Simulation summary

When monoclinic Sr₂CmRuO₆ [P2₁/c] is calculated with r²SCAN, the magnitude of the Ru quadrupole coupling constant is 7.19 MHz and the highest nuclear quadrupole resonance frequency of ruthenium is 2.09 MHz.
We ran HSE06 on orthorhombic C₇H₁₄Br₂O₃ [Pmn2₁] and found that its calculated band gap E_g is 5.7 eV.
When hexagonal tricesium antimonide [P6₃/mmc] is calculated with r2SCAN + spin-orbit coupling, the hole-band spin splitting is 0.00 meV, the α (VB spin splitting) is 0.00 eV Å, the conduction-band spin splitting Δ_c is 0.00 meV and the conduction-band spin-splitting coefficient α is 0.00 eV Å.
When cubic Ce₃YS₄ [Pm3̄m] is calculated with r²SCAN, the average volume per atom is 24 Å³ per atom.